amorphous SiO$_2$ surface at a coverage of 4.1 Si-CH$_3$ groups per nm², intact adsorbed AlMe3, 0.69 nm⁻² coverage; r2SCAN on r2SCAN+rVV10 geometries (remark: one small patch, and a learned potential made the glass; at best metastable, as a reacted form is lower); adsorption-induced vacuum level shift ΔE$_{vac}$ (relative to the surface without adsorbate): 0.61 eV